## B6P5N [P-62m]
GFN1-xTB (tight binding) results
remark: doubtful: the cell and its end members may not have kept one structure
enthalpy of mixing ΔH_mix from the P63/mmc end members BN and BP: 138.6 meV per atom

## B3PN2 [Cmcm]
RPA@r2SCAN results
remark: doubtful: the cell and its end members may not have kept one structure
enthalpy of mixing ΔH_mix from the P63/mmc end members BN and BP: 273.4 meV per atom